Cu substitution for Si at the (110) TB in MnP-type NiSi, substituting for Si 1.0 Å from the boundary plane, one solute atom per 0.68 nm² by r2SCAN (remark: not checked against measurements) -> segregation energy from a substitutional site in bulk NiSi (negative if bound) -0.29 eV